Simulation summary

DFT-r2SCAN run on orthorhombic YZrO₂N (space group Pnma) finished: density = 5.73 g/cm³, cohesive energy = 7.09 eV/atom
DFT-PBE run on V3Ir11 (space group Cmmm) finished: density = 19.00 g/cm³, energy above competing phases = 16 meV/atom, cohesive energy = 7.34 eV/atom, states at Fermi level = 0.59 per eV per atom
DFT-PBE run on RuRh2Pd5 (space group R-3m) finished: density = 11.79 g/cm³, energy above competing phases = 9 meV/atom, cohesive energy = 4.59 eV/atom, states at Fermi level = 1.62 per eV per atom
r2SCAN+rVV10 run on hexagonal Y₂ScH₃Te₃ (space group P-6m2) finished: density = 6.09 g/cm³, energy above competing phases = 12 meV/atom, cohesive energy = 4.31 eV/atom
r2SCAN+U run on tetragonal Sr₂CoO₃Cl (space group I4mm) finished: density = 4.45 g/cm³, energy above competing phases = 28 meV/atom
DFT-PBE run on orthorhombic CuAlTeSe (space group Pnma) finished: density = 4.37 g/cm³, energy above competing phases = 53 meV/atom, cohesive energy = 3.43 eV/atom
r2SCAN+rVV10 run on tetragonal BaHgSe₂ (space group I4/mcm) finished: density = 6.52 g/cm³, energy above competing phases = 39 meV/atom, cohesive energy = 3.42 eV/atom
DFT-PBE run on tetragonal Cs₂Se (space group P4₂/mnm) finished: density = 3.07 g/cm³, cohesive energy = 2.35 eV/atom [measured: Cs2Se (phase not stated): density 4.39 g/cm³ (pycnometric), cohesive energy 2.85 eV per atom (heats of formation)]
DFT-PBE run on hexagonal Y₃NiAl₃Si₂ (space group P-62m) finished: density = 4.51 g/cm³, energy above competing phases = -17 meV/atom, cohesive energy = 4.82 eV/atom, states at Fermi level = 0.44 per eV per atom
DFT-PBE run on monoclinic NiV₂S₄ (space group C2/m) finished: density = 4.63 g/cm³, energy above competing phases = 29 meV/atom, cohesive energy = 4.78 eV/atom, states at Fermi level = 0.77 per eV per atom
DFT-r2SCAN run on tetragonal Rb₂CdSnO₄ (space group I-4) finished: density = 4.99 g/cm³, energy above competing phases = 47 meV/atom, cohesive energy = 3.73 eV/atom
r2SCAN+rVV10 run on Rb3LaBi2 (space group Ibam) finished: density = 4.49 g/cm³, energy above competing phases = 72 meV/atom, cohesive energy = 2.65 eV/atom
DFT-r2SCAN run on orthorhombic RbScF₄ (space group Cmc2₁) finished: density = 3.29 g/cm³, energy above competing phases = 18 meV/atom, cohesive energy = 5.26 eV/atom
DFT-r2SCAN run on tetragonal YV₄P₂ (space group P4₂/mnm) finished: density = 5.65 g/cm³, cohesive energy = 5.06 eV/atom, states at Fermi level = 0.559 per eV per atom
r2SCAN+rVV10 run on orthorhombic K₂CoTe₂ (space group Ibam) finished: density = 3.83 g/cm³, energy above competing phases = 21 meV/atom, cohesive energy = 3.16 eV/atom
DFT-r2SCAN run on cubic TcMnGa₂ (space group Fm-3m) finished: density = 8.69 g/cm³, energy above competing phases = 66 meV/atom, cohesive energy = 3.97 eV/atom, states at Fermi level = 0.31 per eV per atom
DFT-r2SCAN run on tetragonal Ta₆FeNi₂ (space group I4/mcm) finished: density = 15.07 g/cm³, energy above competing phases = 24 meV/atom, cohesive energy = 7.02 eV/atom, states at Fermi level = 0.92 per eV per atom
r2SCAN+rVV10 run on orthorhombic ordered Cs₂Mg₀.₅Cd₀.₅Se₂ (space group I222) finished: density = 4.40 g/cm³, energy above competing phases = 0 meV/atom, cohesive energy = 3.07 eV/atom
DFT-r2SCAN run on orthorhombic ScCoP (space group Pnma), NM calculation finished: density = 5.53 g/cm³, cohesive energy = 5.17 eV/atom, states at Fermi level = 0.747 per eV per atom
DFT-r2SCAN run on rhombohedral Th₂Ni₃S₂ (space group R-3m) finished: density = 8.11 g/cm³, energy above competing phases = 252 meV/atom, cohesive energy = 5.54 eV/atom, states at Fermi level = 0.23 per eV per atom
DFT-r2SCAN run on trigonal RbAg₃S₂ (space group P-3m1) finished: density = 4.52 g/cm³, energy above competing phases = 2 meV/atom, cohesive energy = 3.04 eV/atom
DFT-r2SCAN run on tetragonal Be₂UZrN₄ (space group I-4) finished: density = 7.89 g/cm³, cohesive energy = 5.83 eV/atom
r2SCAN+U run on hexagonal CoO₂ (space group P-62c) finished: density = 3.29 g/cm³, energy above competing phases = 414 meV/atom
DFT-r2SCAN run on cubic LuIr (space group Fm-3m) finished: density = 14.47 g/cm³, energy above competing phases = 554 meV/atom, cohesive energy = 6.19 eV/atom, states at Fermi level = 0.07 per eV per atom
DFT-PBE run on Na4LiF5 (space group C2/m) finished: density = 2.66 g/cm³, energy above competing phases = 30 meV/atom, cohesive energy = 3.90 eV/atom
DFT-r2SCAN run on tetragonal Li₄SiO₄ (space group P-42₁c) finished: density = 2.41 g/cm³, energy above competing phases = 58 meV/atom, cohesive energy = 4.98 eV/atom [measured: Li4SiO4 (P21/m): density 2.326 g/cm³]
r2SCAN+rVV10 run on RhAs (space group Pnma) finished: density = 9.56 g/cm³, energy above competing phases = 14 meV/atom, cohesive energy = 4.98 eV/atom, states at Fermi level = 0.42 per eV per atom [measured: density 9.72 g/cm³ (cherepanovite)]
DFT-r2SCAN run on tetragonal SrTa₂O₆ (space group P4/mmm) finished: density = 7.31 g/cm³
DFT-r2SCAN run on orthorhombic ThP₂ (space group Pnma) finished: density = 7.39 g/cm³, energy above competing phases = 29 meV/atom, cohesive energy = 5.48 eV/atom, states at Fermi level = 0.11 per eV per atom
DFT-PBE run on chromite (FeCr₂O₄) finished: density = 5.04 g/cm³, energy above competing phases = 31 meV/atom, cohesive energy = 5.36 eV/atom, states at Fermi level = 0.79 per eV per atom [measured: density 4.9 g/cm³ (spinel)]
r2SCAN+rVV10 run on monoclinic AgH₄BO₄ (space group C2) finished: density = 3.88 g/cm³, cohesive energy = 4.30 eV/atom
DFT-r2SCAN run on Na2CdO2 (space group Iba2) finished: density = 4.23 g/cm³, energy above competing phases = 48 meV/atom, cohesive energy = 3.08 eV/atom